Task: estimate the r²SCAN ΔSCF on r²SCAN+rVV10 geometries result for a surface Y atom (bonded to 5 O, and to S of the adsorbate; 1.4 Å below the adsorbate-free surface's top heavy atom; one of 3 alike) beside reacted EtSH (split into C2H5S (on Y) and H (on O)) on fluorinated bixbyite-type Y2O3(111) with 3.1 F atoms/nm² in bridge sites (0.52 nm⁻² coverage) (remark: its lab check passed, but had no case like this; other products may be lower; less sure for a transition metal in a compound).
Answer: core-level Y 3d5/2 binding-energy shift (relative to the substrate's own line) 0.36 eV, initial-state part of the Y 3d5/2 shift (relative to the substrate's own line) 0.45 eV and final-state (screening) part of the Y 3d5/2 shift (relative to the substrate's own line) -0.09 eV